ZnInGaO4 (R3m, no. 160), vanadium at the Ga position by G0W0 from r2SCAN + r2SCAN relaxation energies (remark: less sure for a partly filled d or f shell; the host's gap may be too narrow; not converged with the cell's size; not checked against measurements) => transition level above valence band (+2/+1) 1.82 eV
ZrSiO4 (I41/amd), Mg on Zr's site by DD-RSH-CAM => transition level above valence band (0/-2) 2.22 eV, transition level below conduction band (0/-2) 5.75 eV
α-quartz GeO2 (P3121, no. 152), As(O) by r2SCAN with HSE06 band edges (remark: the host's gap may be too narrow; this method missed its lab check) => transition level above valence band (+1/0) 3.12 eV, transition level below conduction band (+1/0) 2.36 eV, transition level above valence band (0/-1) 4.37 eV, transition level below conduction band (0/-1) 1.12 eV
m-ZrO2, Ti(Zr), in its lowest form at each charge by DD-r2SCAN (remark: not checked against measurements) => transition level above valence band (0/-1) 4.07 eV, pressure coefficient of the transition level's height above the valence band (0/-1) 26 meV/GPa, pressure coefficient of the transition level's depth below the conduction band (0/-1) -25 meV/GPa
diamond cubic Si, nearest-neighbor N(i)–Sb(Si) pair, net spin 0 μB at charge +2 and 1 μB at charge +1 by HSE => transition level above valence band (+2/+1) 0.17 eV, transition level below conduction band (+2/+1) 0.97 eV
vacancy of N beside a vacancy of N in free-standing monolayer h-BN by rev-vdW-DF2 (remark: such values missed their lab check) => transition level above valence band (+2/+1) -1.75 eV, transition level relative to the vacuum level (+2/+1) -7.72 eV, transition level above valence band (+1/0) 0.05 eV, transition level relative to the vacuum level (+1/0) -5.92 eV, transition level above valence band (0/-1) 3.61 eV, transition level relative to the vacuum level (0/-1) -2.36 eV
B3 AlAs, Mo(i) by r2SCAN with HSE06 band edges (remark: a lower state may be missing; less sure for a partly filled d or f shell) => transition level above valence band (+2/+1) 0.48 eV, transition level below conduction band (+2/+1) 1.61 eV, transition level above valence band (+1/0) 1.04 eV, transition level below conduction band (+1/0) 1.05 eV
missing Ge atom in free-standing puckered monolayer GeS by r2SCAN+rVV10 + spin-orbit coupling (remark: one charge is never the lowest in HSE06 (negative U); such values missed their lab check) => transition level above valence band (0/-1) 1.24 eV, transition level below conduction band (0/-1) 0.71 eV, transition level relative to the vacuum level (0/-1) -4.09 eV, transition level above valence band (-1/-2) 1.43 eV, transition level below conduction band (-1/-2) 0.53 eV, transition level relative to the vacuum level (-1/-2) -3.91 eV
molybdenite (MoS2) (P63/mmc, no. 194), Ba(Mo) by HSE (remark: a charge may not be stable; the carriers may be the host's own; not converged with the cell's size) => transition level above valence band (-1/-2) 1.20 eV, transition level below conduction band (-1/-2) 0.25 eV
ordered Hf0.5Zr0.5O2 (P-1, no. 2), Al(i), an ordered alloy by r2SCAN with HSE06 band edges (remark: a lower state may be missing; the host's gap may be too narrow) => transition level above valence band (+3/+1) 4.36 eV, transition level below conduction band (+3/+1) 1.02 eV
zinc-blende SiC, Ru(i) by HSE (remark: a lower state may be missing; a less sure level; may be too deep; less sure for a partly filled d or f shell; this method missed its lab check) => transition level above valence band (+2/+1) 1.90 eV, transition level below conduction band (+2/+1) 0.33 eV
Si2ON2 (Cmc21), W on Si's site by r2SCAN with HSE06 band edges (remark: spin-orbit coupling matters here, and is left out; less sure for a partly filled d or f shell; an unsure finite-size correction; the host's gap may be too narrow) => transition level above valence band (-2/-3) 5.64 eV, transition level below conduction band (-2/-3) 0.98 eV
α-Al2O3, Sb(Al), net spin 1 μB at charge +1 and 0 μB at charge 0 by r²SCAN (remark: one charge is never the lowest (negative U); this method missed its lab check) => transition level above valence band (+1/0) 3.32 eV, transition level below conduction band (+1/0) 3.83 eV
Al7BN8 (Cm, no. 8), Ga(Al), an ordered alloy, on the 4b site with 4 N neighbours at a mean 1.90 Å by r2SCAN with HSE06 band edges (remark: a charge may not be stable; the host's gap may be too narrow) => transition level above valence band (+2/+1) 0.65 eV, transition level below conduction band (+2/+1) 4.44 eV, transition level above valence band (+1/0) 0.72 eV, transition level below conduction band (+1/0) 4.36 eV
beta-Si3N4, nearest-neighbor H(i)–C(Si) pair, in its lowest form at each charge by HSE (remark: not checked against measurements) => transition level above valence band (+1/-1) 2.87 eV, pressure coefficient of the transition level's height above the valence band (+1/-1) 0 meV/GPa, pressure coefficient of the transition level's depth below the conduction band (+1/-1) 14 meV/GPa
free-standing 2H-WS2 monolayer with an adsorbed Co atom by r2SCAN+rVV10 (remark: such values missed their lab check) => transition level above valence band (+1/0) 0.87 eV, transition level below conduction band (+1/0) 1.10 eV, transition level relative to the vacuum level (+1/0) -5.08 eV, transition level above valence band (0/-1) 1.81 eV, transition level below conduction band (0/-1) 0.17 eV, transition level relative to the vacuum level (0/-1) -4.15 eV
anatase TiO2 (I41/amd, no. 141), Ge(Ti), in its lowest form at each charge by r²SCAN (remark: one charge would lose its carrier to a band; not checked against measurements) => transition level above valence band (+1/0) -0.02 eV, pressure coefficient of the transition level's height above the valence band (+1/0) -9 meV/GPa, pressure coefficient of the transition level's depth below the conduction band (+1/0) 6 meV/GPa
zinc-blende GaSb, S(Sb) by HSE (remark: an unsure finite-size correction; not converged with the cell's size; spin-orbit coupling matters here, and is left out; this method missed its lab check) => transition level above valence band (+1/0) 0.81 eV, transition level below conduction band (+1/0) 0.07 eV; vs experiment: GaSb (F-43m): defect level below the conduction band 75 meV (for S, donor, below the zone-centre conduction edge; state associated with X minima, hydrostatic pressure electrical measurements)
In on Sn's site beside a vacancy of S in free-standing monolayer 1T-SnS2 by HSE (remark: such values missed their lab check) => transition level above valence band (+1/0) 1.83 eV, transition level below conduction band (+1/0) 0.69 eV, transition level relative to the vacuum level (+1/0) -5.61 eV, transition level above valence band (0/-1) 2.12 eV, transition level below conduction band (0/-1) 0.41 eV, transition level relative to the vacuum level (0/-1) -5.33 eV
α-quartz SiO2, Pt(i) by DD-RSH-CAM (remark: a lower state may be missing; spin-orbit coupling matters here, and is left out; less sure for a partly filled d or f shell; the host's gap may be too wide; this method missed its lab check) => transition level above valence band (-2/-4) 10.57 eV, transition level below conduction band (-2/-4) 0.36 eV
1T-HfS2 (monolayer, free-standing), defect: Au adatom by dielectric-dependent range-separated hybrid r2SCAN (remark: depends on the cell's size; such values missed their lab check) => transition level above valence band (0/-1) 2.38 eV, transition level below conduction band (0/-1) 0.67 eV, transition level relative to the vacuum level (0/-1) -5.11 eV
cubic InAs (F-43m, no. 216), Cl(As) by DD-RSH-CAM + a hydrogenic model with r2SCAN's band mass (remark: spin-orbit coupling matters here, and is left out; this method missed its lab check) => transition level above valence band (+2/+1) 0.52 eV, transition level below conduction band (+2/+1) 0.01 eV, transition level above valence band (+1/0) 0.53 eV, transition level below conduction band (+1/0) 0.00 eV
diamond (C), vanadium on a lattice site, in its lowest form at each charge by r²SCAN => transition level above valence band (+1/0) 0.97 eV, pressure coefficient of the transition level's height above the valence band (+1/0) 7 meV/GPa, pressure coefficient of the transition level's depth below the conduction band (+1/0) -2 meV/GPa
V_Mo point defect in a suspended 2H-MoSe2 monolayer by r2SCAN+rVV10 + spin-orbit coupling (remark: such values missed their lab check) => transition level above valence band (+1/0) -0.04 eV, transition level below conduction band (+1/0) 1.50 eV, transition level relative to the vacuum level (+1/0) -5.52 eV, transition level above valence band (0/-1) 0.75 eV, transition level below conduction band (0/-1) 0.72 eV, transition level relative to the vacuum level (0/-1) -4.73 eV
2H-WSe2, Sb(W) by HSE (remark: a charge may not be stable; this method missed its lab check) => transition level above valence band (-1/-2) 1.43 eV, transition level below conduction band (-1/-2) 0.08 eV
ordered Ge0.25Si0.75 (P-4m2, no. 115), Au(Ge), an ordered alloy by G0W0 from r2SCAN + r2SCAN relaxation energies (remark: spin-orbit coupling matters here, and is left out; less sure for a partly filled d or f shell; not converged with the cell's size; not checked against measurements) => transition level above valence band (+1/0) 0.30 eV, transition level above valence band (0/-1) 0.64 eV
MgAl2O4 spinel (Fd-3m), Co on Mg's site by HSE (remark: less sure for a partly filled d or f shell; the host's gap may be too narrow; this method missed its lab check) => transition level above valence band (+1/0) 1.92 eV, transition level below conduction band (+1/0) 5.26 eV, transition level above valence band (0/-1) 6.65 eV, transition level below conduction band (0/-1) 0.53 eV
V_Te point defect in a suspended 2H-MoTe2 monolayer by r2SCAN+rVV10 + spin-orbit coupling (remark: such values missed their lab check) => transition level above valence band (-1/-2) 1.61 eV, transition level below conduction band (-1/-2) -0.58 eV, transition level relative to the vacuum level (-1/-2) -3.33 eV
monoclinic HfO2 (P21/c), interstitial Hf, net spin 1 μB at charge +3 and 0 μB at charge +2 by r²SCAN (remark: this method missed its lab check) => transition level above valence band (+3/+2) 3.13 eV, transition level below conduction band (+3/+2) 1.46 eV
alpha-GaN, Fe(i) by r2SCAN with HSE06 band edges (remark: a lower state may be missing; less sure for a partly filled d or f shell; the host's gap may be too narrow) => transition level above valence band (+2/+1) 1.74 eV, transition level below conduction band (+2/+1) 1.48 eV, transition level above valence band (+1/0) 2.97 eV, transition level below conduction band (+1/0) 0.24 eV
bixbyite In2O3 (Ia-3), N on O's site next to a vacancy of In, in its lowest form at each charge by DD-r2SCAN (remark: its two charges lie on unlike sites or axes; not checked against measurements) => transition level above valence band (+2/0) 2.67 eV, pressure coefficient of the transition level's height above the valence band (+2/0) -3 meV/GPa, pressure coefficient of the transition level's depth below the conduction band (+2/0) 39 meV/GPa
zinc-blende SiGe (F-43m), interstitial Fe, an ordered alloy, net spin 3 μB at charge +1 and 2 μB at charge 0 by HSE => transition level above valence band (+1/0) 0.72 eV, transition level below conduction band (+1/0) 0.38 eV